First-principles data

[PBE] tetragonal lead titanium oxide (#99), uniaxially strained by +1.6% along [001], zero transverse strain: ε(0) = 31.1 [observed: unstrained PbTiO3 (P4mm): static permittivity = 200 (ceramic, approximate)]
[r2SCAN] HInO2 (Pmn21): ε(0) = 10.3
[PBE] Sc4In3N7 (C2/m), +2% uniaxial strain along [010]: ε(0) = 60.4
[r2SCAN] Al2BN3 (#156): ε(0) = 10.7
[PBEsol] cubic BaSnO3 (Pm-3m), started as R3m (remark: doubtful): ε(0) = 21.3 [observed: static permittivity = 20 (perovskite, ceramic)]
[PBEsol] sodium thioarsenate (#217): ε(0) = 11.1
[PBE] 3C-silicon carbide (#216), (001)-plane biaxial strain: -1%: ε(0) = 10.3 [observed: unstrained SiC (3C, F-43m): static permittivity = 9.7 (300 K)]
[PBEsol] cubic Cs3AlF6 (Fm-3m), +2% uniaxial strain along [111]: ε(0) = 12.0
[PBEsol] hexagonal La2O3 (P-3m1), -1.5% biaxial strain in the (0001) plane: ε(0) = 24.5 [observed: unstrained La2O3 (P-3m1): static permittivity = 30 (approximate value)]
[PBEsol] CsLuS2 (#166): ε(0) = 13.0
[PBEsol] rutile titania (remark: doubtful): ε(0) = 442.4 [observed: static permittivity = 100 (rutile, ceramic)]
[PBE] Al2InN3 (#36): ε(0) = 10.5
[r2SCAN] H2KNaS2 (#6), (001)-plane biaxial strain: -1%: ε(0) = 10.9
[r2SCAN] vacancy-ordered double perovskite cesium hexachlorotellurate: ε(0) = 6.7
[r2SCAN] ordered Mg0.2Zn0.8O (#12), (001)-plane biaxial strain: -0.5%: ε(0) = 20.0
[PBEsol] tetragonal lanthanum oxyfluoride, ε_[110] = -1.2%, uniaxial: ε(0) = 14.3